Calculated properties

ωB97M-V//r2SCAN+rVV10 predicts that the reaction [C6H4N3]* + Ru(EtCp)2 → EtCp* + [C6H4N3]Ru(EtCp) (Ru(EtCp)2 = bis(ethylcyclopentadienyl)ruthenium) at a full inhibitor layer of benzotriazole (bound by benzotriazole + NH2* → C6H4N3* + NH3; 3.4 per nm²), less one molecule per cell, on amorphous Si3N4 with 4.3 NH2 and 4.3 NH per nm² (1.16 nm² cell) (remark: not checked against measurements; from a constrained structure, not a true saddle; its edge-sharing tetrahedra may be unusually reactive; one patch of a glass that a learned potential made; the slab has a lower form) has an ETS − E(separated reactants) of 4.30 eV and an activation barrier from the adsorbed state of 5.64 eV.